DFT results

compound  system  method  remark  result
non-crystalline InGaZnO4 formed by cooling at 270 kelvin per picosecond  In atom (bonded to 5 O at 2.07 to 2.38 Å), undefected host, quenched structure no. 7  r²SCAN  such values missed their lab check, which had only other elements; a learned potential made the glass  ¹¹⁵In NMR quadrupolar coupling parameter C_Q 382 MHz; asymmetry η_Q of the quadrupole coupling tensor 0.67
a-In–Ga–Zn–O with cation ratio In:Ga:Zn = 2:1:1  In atom (bonded to 6 O; 3.76 Å from the defect) at interstitial H (charge -1; as H on metal; nearest metals In at 1.7 Å, Zn at 2.3 Å, Ga at 3.0 Å, In at 3.4 Å and In at 3.4 Å)  r²SCAN  such values missed their lab check, which had only other elements; a learned potential made the glass; usually not the lowest form at this charge  ¹¹⁵In NMR quadrupolar coupling parameter C_Q -270 MHz; asymmetry η_Q of the quadrupole coupling tensor 0.50
a-In–Ga–Zn–O with cation ratio In:Ga:Zn = 4:2:3  In atom (bonded to 5 O; to 6 O without the defect; 2.49 Å from the defect) at an O vacancy holding one H (charge -1; as H on metal; the missing O was bonded to 1 In, 1 Ga and 2 Zn; nearest metals Ga at 1.7 Å, Zn at 2.1 Å, In at 2.5 Å, Zn at 2.9 Å and Zn at 3.5 Å)  HSE06 on r²SCAN geometries  such values missed their lab check, which had only other elements; a learned potential made the glass; it may ionize in a larger cell; metals trap two of the electrons, and in HSE06 such forms are almost never as stable as charge +1  ¹¹⁵In NMR quadrupolar coupling parameter C_Q 270 MHz
amorphous In-Zn oxide (In:Zn = 1:1)  In atom (bonded to 6 O at 2.15 to 2.26 Å), defect-free, quenched sample 1  r²SCAN  such values missed their lab check, which had only other elements; a learned potential made the glass  ¹¹⁵In NMR quadrupolar coupling parameter C_Q -159 MHz; asymmetry η_Q of the quadrupole coupling tensor 0.78
a-In–Ga–Zn–O with cation ratio In:Ga:Zn = 4:1:1  In atom (bonded to 6 O; 3.32 Å from the defect) at an O vacancy (charge +2; the missing O was bonded to 3 In and 1 Ga; nearest metals Ga at 2.1 Å, In at 2.5 Å, In at 2.5 Å, In at 2.6 Å and Zn at 2.8 Å)  HSE06 on r²SCAN geometries  such values missed their lab check, which had only other elements; a learned potential made the glass  ¹¹⁵In NMR quadrupolar coupling parameter C_Q -252 MHz
amorphous In-Ga-O with In:Ga = 3:1  In atom (with a share of the trapped electrons; neighbours O at 2.07, 2.15, 2.16 and 2.19 Å; nearest metal In at 2.87 Å; 2.19 Å from the defect) at an O vacancy (charge 0; the missing O was bonded to 4 In; nearest metals In at 1.8 Å, In at 2.2 Å, In at 2.3 Å, In at 2.4 Å and Ga at 3.6 Å)  HSE06 on r²SCAN geometries  such values missed their lab check, which had only other elements; a learned potential made the glass  ¹¹⁵In NMR quadrupolar coupling parameter C_Q 249 MHz; asymmetry η_Q of the quadrupole coupling tensor 0.63
a-In–Ga–Zn–O with cation ratio In:Ga:Zn = 3:1:1  In atom (bonded to 6 O; 2.61 Å from the defect) at interstitial H (charge -1; as a hydroxyl; nearest metals In at 2.5 Å, In at 2.6 Å, In at 2.7 Å, Zn at 2.8 Å and In at 2.8 Å)  r²SCAN  such values missed their lab check, which had only other elements; a learned potential made the glass; metals trap two of the electrons, and in HSE06 such forms are almost never as stable as charge +1; includes a lasting rearrangement of the glass  ¹¹⁵In NMR quadrupolar coupling parameter C_Q 214 MHz; asymmetry η_Q of the quadrupole coupling tensor 0.34
amorphous In-Zn oxide (In:Zn = 2:1)  In atom (bonded to 4 O; to 5 O without the defect; 2.15 Å from the defect) at an O vacancy (charge 0; the missing O was bonded to 3 In and 1 Zn; nearest metals In at 1.7 Å, Zn at 1.8 Å, In at 2.2 Å, In at 3.0 Å and In at 3.3 Å)  r²SCAN  such values missed their lab check, which had only other elements; a learned potential made the glass; it may ionize in a larger cell  ¹¹⁵In NMR quadrupolar coupling parameter C_Q 217 MHz; asymmetry η_Q of the quadrupole coupling tensor 0.13
amorphous In-Ga-Zn oxide (In:Ga:Zn = 10:1:1)  In atom (bonded to 6 O; 3.75 Å from the defect) at an O vacancy holding two H (charge +2; as one H on metal and a hydroxyl; the missing O was bonded to 2 In, 1 Ga and 1 Zn; nearest metals In at 2.1 Å, Zn at 2.2 Å, In at 2.2 Å, Ga at 2.4 Å and Ga at 3.7 Å)  HSE06 on r²SCAN geometries  such values missed their lab check, which had only other elements; a learned potential made the glass  ¹¹⁵In NMR quadrupolar coupling parameter C_Q 252 MHz
amorphous In-Ga-Zn oxide (In:Ga:Zn = 5:1:6)  In atom (bonded to 5 O and 1 H; to 6 O without the defect; 2.30 Å from the defect) at an O vacancy holding one H (charge +1; as H on metal; the missing O was bonded to 4 In; nearest metals In at 1.9 Å, In at 2.3 Å, In at 2.3 Å, In at 2.4 Å and In at 3.8 Å)  HSE06 on r²SCAN geometries  such values missed their lab check, which had only other elements; a learned potential made the glass  ¹¹⁵In NMR quadrupolar coupling parameter C_Q -281 MHz
a-In–Ga–Zn–O with cation ratio In:Ga:Zn = 1:3:2  In atom (bonded to 5 O at 2.07 to 2.29 Å), undefected host, quenched structure no. 5  LAK on r²SCAN geometries  such values missed their lab check, which had only other elements; a learned potential made the glass  ¹¹⁵In NMR quadrupolar coupling parameter C_Q 101 MHz
a-In–Ga–Zn–O with cation ratio In:Ga:Zn = 1:2:1  In atom (bonded to 5 O; 3.75 Å from the defect) at an O vacancy (charge +2; the missing O was bonded to 1 In and 2 Ga; nearest metals In at 1.8 Å, Ga at 1.9 Å, Ga at 2.2 Å, Ga at 3.5 Å and Zn at 3.7 Å)  HSE06 on r²SCAN geometries  such values missed their lab check, which had only other elements; a learned potential made the glass; includes a lasting rearrangement of the glass  ¹¹⁵In NMR quadrupolar coupling parameter C_Q -188 MHz